DFT results

a monoclinic CoCu5(001) slab (space group P2/m, #10) (12.4 Å film) was studied in PBEsol, where its near-Fermi-level density of states (DOS, window half-width ≈ 0.2 eV) equals 0.706 states/eV per atom, its spin polarisation in the vicinity of the Fermi level equals -49.39 % and its highest spin moment of any atom equals 1.381 μB.

Within r2SCAN, a free-standing 2D crystal of tantalum iridium telluride is found to have an ionization potential (IP) of 4.55 eV.

Within PBEsol, a nitrogen substitutional on hydrogen in epsilon-zirconium dihydride (1 in 32) is found to have a ΔE_sub of -1.22 eV.

Within rSCAN, a neutral silicon antisite on the nickel site in orthorhombic CoNiSi4 (space group Pmmn, #59) (24-atom cell) is found to have a near-Fermi-level density of states (DOS, window half-width ≈ 0.4 eV) of 0.261 states/eV per atom.